- non-polar orthorhombic (Pbcn) HfO2 with Si on 6.25% of the cation sites, clamped to the polar phase's (111) plane at +2% biaxial strain, in its own lowest orientation, one quasi-random Hf30Si2O64 cell: r2SCAN+rVV10 effective coordination number (ECN) of Si 5.4, average first-shell bond length of Si 1.798 Å, effective coordination number (ECN) of Hf 5.8, average first-shell bond length of Hf 2.085 Å, effective coordination number (ECN) of O 2.8, average first-shell bond length of O 2.052 Å
- CH3NH2* → CH2NH2* + H* on the Si-terminated NiSi2(111) surface: rev-vdW-DF2 (remark: not checked against measurements) reaction energy for separately adsorbed reactants and products 0.32 eV
- gas-phase dissociative ionization e⁻ + nBuSH → CH3CH2CH2CHSH⁺ + H + 2 e⁻, parent molecule: 1-butanethiol: B2GP-PLYP-D3(BJ)//ωB97X-D3(BJ) (remark: not checked against measurements) thermochemical threshold at 0 K 10.54 eV
- Pb-doped Σ7 (321)[-111] symmetric tilt grain boundary in fcc Al, on an Al site at a distance of 1.2 Å from the grain boundary plane, 1 solute atom per 1.19 nm² of boundary: r²SCAN (remark: this method missed its lab check) dopant or impurity segregation energy, bulk Al substitutional site as zero (negative if trapped) -1.00 eV
- silicon-I, substitutional aluminum impurity next to a vacancy, N↑ − N↓ equivalent to 1 μB at q = 0 and 2 μB at q = -1: DD-r2SCAN (remark: the spin is unsure; such barriers missed their lab check, and real ones can be far lower) Marcus barrier for valence-band hole capture by the -1 charge state 0.76 eV
- amorphous SiOCN containing 11 atomic percent hydrogen (modeled as Si40O40N18C10H14), reaction Si-N + H2 → Si-H + H-N of one molecule with one Si-N bond, one representative 1.73 Å bond forming Si–N–Si angles of 116° and 118°, with 2 O, 1 N and 1 C ligands on the attacked Si and 3 Si on the leaving N: transition-state theory on r2SCAN+rVV10 (remark: not checked against measurements; the glass is a bond-switching model; the attacked bond doesn't fully break; no tunnelling or back reaction) log10 of the attempt frequency in s⁻¹ at 25 °C, including the zero-point energy factor 8.8, log10(k/s⁻¹) at 400 °C, with the molecule already next to the bond -11.8, log10(r/s⁻¹) for the per-bond rate r at 400 °C and an equilibrium gas pressure of 1 bar -13.9, log10 of the attempt frequency in s⁻¹ at 400 °C, including the zero-point energy factor 9.0, log10(k/s⁻¹) at 900 °C, with the molecule already next to the bond -3.1, log10(r/s⁻¹) for the per-bond rate r at 900 °C and an equilibrium gas pressure of 1 bar -5.3
- TaCp(CO)2 adsorbed on Si-terminated TaSi2(10-12): rev-vdW-DF2 (remark: the surface itself rearranges) longest carbon-carbon bond length in the adsorbate 1.43 Å, longest C-O bond length in the adsorbate 1.33 Å
- MgIn (P4/mmm), averaged over orientations, single crystal with fully diffuse surfaces: r2SCAN + a Boltzmann size-effect model (remark: not checked against measurements; its bulk resistivity comes from a calculation that missed its lab check) 295 K resistivity of a 5 nm-thick film 13.5 μΩ·cm, 295 K resistivity of a 10 nm-thick film 9.57 μΩ·cm, 295 K resistivity of a 20 nm-thick film 7.43 μΩ·cm, 295 K resistivity of a 50 nm-thick film 6.12 μΩ·cm
- wurtzite GaN (P63mc), Ag on Ga's site, net spin 2 μB at charge 0 and 1 μB at charge -1: HSE acceptor ionization energy (1−/0) 1.23 eV, acceptor level (1−/0) below Ec 1.98 eV
- isolated neutral Ar–Bi diatomic system, ΔE = E_pair − ΣE_atom, lowest electronic state identified: scalar-relativistic Hartree-Fock (remark: not checked against measurements; lacks spin-orbit coupling, which matters here) E_int at R = 1 Å 197.8 eV, E_int at R = 1.1 Å 136.2 eV, E_int at R = 1.2 Å 95.15 eV, E_int at R = 1.3 Å 66.91 eV, E_int at R = 1.4 Å 47.20 eV, E_int at R = 1.5 Å 33.41 eV
- Ru (P63/mmc), Si on Ru's site: LAK + defect scattering theory average residual resistivity per at.% over crystal directions, dilute limit 7.68 μΩ cm per at.%
- aqueous SiH(GeH3)(SiH3)-GeH3, before any attack on the bond shown by the dash: B3LYP-D4/C-PCM Si–Ge distance to the leaving group 2.392 Å
- reaction RhCl2(NH2)(g) + e⁻ → RhCl(NH2)⁻(g) + Cl(g): r2SCAN-D4//ωB97X-D3(BJ) (remark: not checked against measurements; a ground state's spin is unsure) thermochemical threshold at 0 K 0.87 eV
- W(110) surface reaction step WCl5(s) + AlH3Cl(s) → WHCl5(s) + AlH2Cl(s), with (s) denoting an adsorbed surface species: harmonic transition-state theory on rev-vdW-DF2 (remark: this method missed its lab check on barriers; the barrier may be far too high, as the path may not begin at the reactant's lowest pose; only an estimate, as no saddle converged) log10 of the forward rate coefficient in s⁻¹ per surface site at 200 °C, for unit coverages of the reactants -6.4, log10 of the forward rate coefficient in s⁻¹ per surface site at 300 °C, for unit coverages of the reactants -3.2, log10 of the forward rate coefficient in s⁻¹ per surface site at 400 °C, for unit coverages of the reactants -0.8
- clean Mo(110), C atom (in C4H10AlO; bonded to H, O and 2 C) of reacted AlMe2(OiPr) (split into C4H10AlO (on Mo) and CH3 (on Mo)), θ = 0.89 nm⁻²: RPBE ΔSCF on r2SCAN+rVV10 geometries (remark: its lab check passed, but had no case like this; other products may be lower) BE(C 1s) relative to the Fermi edge with single-line experimental calibration 286.65 eV
- a free-standing (110) film of 6 cation layers cut from tetragonal (P42/nmc) Hf0.5Zr0.5O2, indexed on a 3.6 × 3.6 × 5.2 Å cell, Hf and Zr in alternate planes, 1×2 cell, bare, held to its symmetry: one-shot HSE06 on r2SCAN+rVV10 orbitals and geometries (remark: not checked against measurements) parent-crystal ΔE vs. bulk monoclinic (P21/c) 125.9 meV per cation